We ran r²SCAN+rVV10 on C14H10F2N2 (space group P21/c) and found that its elastic constant (C11) is 17.2 GPa, its elastic constant (C12) is 5.0 GPa, its elastic constant (C13) is 8.6 GPa, its elastic constant (C22) is 45.5 GPa, its elastic constant (C23) is 11.9 GPa and its elastic constant (C33) is 17.1 GPa.

When TiCr2Ni9 (space group P4/mmm) is calculated with DFT (r2SCAN), the elastic constant (C11) is 274 GPa, the elastic constant (C12) is 162 GPa, the elastic constant (C13) is 165 GPa, the elastic constant (C33) is 272 GPa, the elastic constant (C44) is 144 GPa and the elastic constant (C66) is 143 GPa.

When intermetallic Ta5Nb4Mo (space group P4/mmm, no. 123) is calculated with DFT (r2SCAN), the elastic constant (C11) is 285 GPa, the elastic constant (C12) is 156 GPa, the elastic constant (C13) is 153 GPa, the elastic constant (C33) is 275 GPa, the elastic constant (C44) is 44.5 GPa and the elastic constant (C66) is 39.8 GPa.

We ran r²SCAN+rVV10 on arsenic (space group Cmce, no. 64) and found that its elastic constant (C44) is 5.0 GPa, its elastic constant (C55) is 46.8 GPa and its elastic constant (C66) is 11.2 GPa.

We ran DFT (r2SCAN) on intermetallic ScZr2Sn (space group Cmcm, no. 63) and found that its elastic constant (C44) is 43.8 GPa, its elastic constant (C55) is 63.7 GPa and its elastic constant (C66) is 45.8 GPa.

We ran r²SCAN+rVV10 on LaAuSnTe3 (lanthanum gold tin telluride) (space group P21/m, no. 11) and found that its elastic constant (C46) is -1.1 GPa.

We ran r²SCAN+rVV10 on C9H20LiN3O2S (space group P-1, no. 2) and found that its elastic constant (C24) is 1.7 GPa, its elastic constant (C25) is -0.6 GPa, its elastic constant (C26) is 0.3 GPa, its elastic constant (C34) is -0.8 GPa, its elastic constant (C35) is -0.2 GPa and its elastic constant (C36) is 0.3 GPa.

We ran DFT (r2SCAN) on intermetallic Rh5PtZn6 (space group Cmmm, no. 65) and found that its elastic constant (C44) is 112 GPa, its elastic constant (C55) is 112 GPa and its elastic constant (C66) is 54.7 GPa.

When Li4FeRuO6 (lithium iron ruthenium oxide) (space group C2, no. 5) is calculated with r²SCAN+U, the elastic constant (C11) is 239 GPa, the elastic constant (C12) is 67.9 GPa, the elastic constant (C13) is 40.7 GPa, the elastic constant (C22) is 244 GPa, the elastic constant (C23) is 38.8 GPa and the elastic constant (C33) is 202 GPa.

When LaBiSe3 (lanthanum bismuth selenide) (space group P21/m, no. 11) is calculated with r²SCAN+rVV10, the elastic constant (C11) is 77.9 GPa, the elastic constant (C12) is 37.0 GPa, the elastic constant (C13) is 44.0 GPa, the elastic constant (C22) is 99.8 GPa, the elastic constant (C23) is 38.7 GPa and the elastic constant (C33) is 97.1 GPa.

We ran DFT (r2SCAN) on Zr2CuP (zirconium copper phosphide) (space group Amm2, no. 38) and found that its elastic constant (C11) is 263 GPa, its elastic constant (C12) is 121 GPa, its elastic constant (C13) is 87.7 GPa, its elastic constant (C22) is 219 GPa, its elastic constant (C23) is 103 GPa and its elastic constant (C33) is 269 GPa.

When YAsSe (space group Pnma, no. 62) is calculated with DFT (r2SCAN), the elastic constant (C11) is 139 GPa, the elastic constant (C12) is 40.3 GPa, the elastic constant (C13) is 41.9 GPa, the elastic constant (C22) is 159 GPa, the elastic constant (C23) is 51.5 GPa and the elastic constant (C33) is 146 GPa.